Crystal & Space group & System & Theory & Result & experiment \\
\hline
monoclinic trivanadium pentoxide & No. 9 & - & r2SCAN+U & E$_{form}$ -2.52 eV per atom & V3O5 (P2/c): formation enthalpy = -1942.7 kJ/mol (298 K) \\
Fe3Pt & Fm-3m & double counting: fixed, bands: r2scan, kelvin: 600 & r2SCAN+DMFT at 600 K with a fixed double counting, paramagnetic & DMFT spectral gap in the paramagnetic state 0.0 eV; largest screened local moment along one axis from paramagnetic DMFT 2.44 Bohr magnetons; largest instantaneous local magnetic moment along one axis from DMFT 2.70 Bohr magnetons & - \\
rhombohedral SrSn$_{2}$ intermetallic & No. 166 & - & r2SCAN+rVV10 & net magnetic moment μ 0.00 μB/atom & - \\
CaSc2Rh3 & P4/mmm & - & PBEsol+DMFT at 600 K with a fixed double counting, paramagnetic & DMFT spectral gap in the paramagnetic state 0.0 eV; DMFT mass enhancement 1.04; linear specific-heat coefficient γ (DMFT, per f.u.) 5.2 mJ/(mol K²); largest instantaneous local magnetic moment along one axis from DMFT 1.16 Bohr magnetons; largest screened local moment along one axis from paramagnetic DMFT 0.00 Bohr magnetons & - \\